When Zn<sub>2</sub>ScO<sub>2</sub>N (space group P-3m1, No. 164) is calculated with HSE06+D3, the ΔE vs. competing phases is 26 meV atom⁻¹. We ran r²SCAN on KAuH2 (space group R-3m) and found that its ΔE vs. competing phases is 15 meV atom⁻¹. When Na<sub>2</sub>PbF<sub>6</sub> (space group R-3, No. 148) is calculated with r2SCAN+rVV10, the ΔE vs. competing phases is 70 meV atom⁻¹. We ran r2SCAN+rVV10 on Rb<sub>4</sub>MgHgF<sub>8</sub> (space group Cmmm, No. 65) and found that its ΔE vs. competing phases is 2 meV atom⁻¹. When ScMo6S8 (space group R-3) is calculated with r²SCAN, the ΔE vs. competing phases is 29 meV atom⁻¹ and the density of states at the Fermi level is 0.32 per eV per atom.